At the RPBE level, a complex of a C-on-N substitution and a C-on-B substitution in hexagonal BN (at the measured lattice, charge 0, C2v symmetry) shows a length of the defect's C-C bond of 1.376 Å.

According to RPBE at r²SCAN's lattice, a complex of the C self-interstitial and a vanadium-on-Si substitution in 4H-SiC (4H polytype, charge 0, Cs symmetry) has a length of the defect's C-C bond of 1.365 Å.

According to HSE06 at r²SCAN's lattice, the C self-interstitial in C (space group Fd3̄m) (charge -1, D2 but nearly D2d symmetry) has a length of the defect's shortest C-C bond of 1.292 Å.

At the RPBE at r²SCAN's lattice level, a complex of a C-on-O substitution and a C-on-O substitution in sapphire (Al₂O₃) (charge +1, C1 symmetry) shows a length of the defect's C-C bond of 1.338 Å.